Q: What does PET-OMAD-S+D3(BJ) (machine-learned potential) give for rhombohedral silver cyanide in R3m (biaxially strained by -1% in the (112̄0) plane) (remark: doubtful: it relaxed to a cell whose proportions differ from the given one's by over 8%)?
A: The average volume per atom is 15.9 A^3/atom.